DFT results

With B3LYP, we obtain for ordered Mg0.75Zn0.25SiN2 (P1) (remark: doubtful: it includes the strain energy of another functional's geometry) an E_mix (ref. ZnSiN2 and MgSiN2, both Pna21) of -2.853 meV atom⁻¹.